Simulation summary

Compound; Case; Functional; Remark; Base-10 logarithm of the reaction probability per incident gas molecule at 300 °C, if not blocked by the layer
the reaction Rh(CH2CHCHCH2)(Cp)* → Rh(cyclo[CCHCHCHCH])(CH2CHCHCH2)* + H* on Rh(111) precovered with 7.6 CO per nm²; 1.57 nm² cell; harmonic transition-state theory on r2SCAN+rVV10//rev-vdW-DF2; "the same calculation in rev-vdW-DF2 missed its lab check on clean surfaces' barriers; the barrier may be too low, as DFT didn't follow the whole path; the slab's lower magnetic state isn't used; may be too fast, as any rise to the separated fragments isn't counted"; 0.0
reaction Mo((CH3)3CN)2Cl2* → Mo(CH3C(CH2)(CH3)N)((CH3)3CN)Cl2* + H* on Mo(110) precovered with 2.3 (CH3)3CN per nm²; supercell area of 1.75 nm²; harmonic transition-state theory on RPBE//rev-vdW-DF2; may be too fast, as any rise to the separated fragments isn't counted; -30.2